Formula; Symmetry; System; Functional; Remark; Result
Al2O3; P6_3/mmc; (10-10) facet, thickness t = 10.5 Å; PBEsol; -; valence band maximum below the vacuum level 6.1 eV
TaSnSe2; P-6m2; (11-20) surface, 5.1 Å film; HSE06; -; computed energy band gap 0.0 eV
ordered Mg0.5Zn0.5Te; Pnma; (001) facet, thickness t = 11.5 Å; r2SCAN; -; E_surf 0.3 J m⁻²
ZrTiPdIn; P4mm; -; HSE06; -; "DOS within ~0.2 eV of E_F 0.710 states/eV per atom; average Fermi velocity 3.618 10⁵ m/s"
AgHg2InS4; Cm; -; HSE06; doubtful: it includes the strain energy of another functional's geometry; ΔE_f -0.4 eV per atom
Rb2SbF5; Cmcm; lead substitutional on antimony, 1 in every 4 substituted; r2SCAN; doubtful: two programs disagree under PBEsol; ΔE_sub 2.0 eV
CdTiTeO6; P312; (11-20) facet, thickness t = 10.3 Å; HSEsol; -; computed direct band gap 3.725 eV
CsTlCdTiO4; I-4; -; r2SCAN; -; "photon energy at which the absorption coefficient reaches 10 μm⁻¹ 3.584 eV; R(589 nm) 13.62 %; refractive index n (λ = 589 nm) 2.170; extinction coefficient k at 589 nm 0.000; refractive index n (λ = 193 nm) 2.087; extinction coefficient k at 193 nm 1.187"